GeSb4STe6 (P-3m1), Ti substituting for Sb (next to 6 Te), 1 in 16 by r²SCAN+rVV10 → a 4.206 angstrom, c-axis lattice parameter 23.73 angstrom, average distance from the impurity site to the 6 nearest atoms 2.872 angstrom, ΔV_atom/V_atom -0.488 %
Cu₈In (I4/mmm, No. 139), (110) facet, 11.0 Å thick film by HSE06 → calculated bandgap energy 0.00 eV
Fe₈Ga (I4/mmm, No. 139), (110) facet, 11.9 Å thick film by BEEF-vdW → net spin moment 2.19 μB per atom
Ag₃VTe₄ (P4̄3m, No. 215) by PET-OMAD-S (machine-learned potential) → Voigt–Reuss–Hill shear modulus 4.33 GPa, modulus of elasticity (Hill average) 11.77 GPa, C11 25.61 GPa, C12 8.19 GPa, C44 2.60 GPa, ν (Hill average) 0.360
Ir₂PdGa₃ (P4/mmm, No. 123), (110) facet, 4.1 Å thick film by PBEsol → calculated bandgap energy 0.00 eV
IrInO₄ (I4₁md, No. 109), neutral V_In, 24-atom supercell, elemental reference states by TM (remark: doubtful: it includes the strain energy of another functional's geometry) → ΔEf 6.07 eV
CrRh₂ (Cmcm, No. 63), (010) facet, 6.8 Å thick film by LDA → γ_surf 3.40 J/m²
BaCdS2 (Pnma), (001) surface, 20.7 Å film by PBEsol → calculated minimum direct energy gap 1.535 eV